- trigonal TiMo2WSe8 in P3m1: r2SCAN+D3(BJ) elastic constant C33 51.00 GPa, elastic constant C44 13.47 GPa, Poisson's ratio (Hill average) 0.237
- monoclinic nickel monosilicide in C2: AM05 density of states within about 0.4 eV of the Fermi level 0.405 states/eV per atom
- Pd3Au3In2 in Pmmm: PBEsol (remark: doubtful: two programs disagree under PBEsol) refractive index at 193 nm 1.508
- rhombohedral SnPdCaGe in R3m: r2SCAN density 5.938 g/cm³, mean distance to the nearest neighbour 2.729 Å, lattice constant a 4.405 Å, lattice constant c 16.86 Å, mean distance from the Sn site to its 3 nearest neighbours 2.637 Å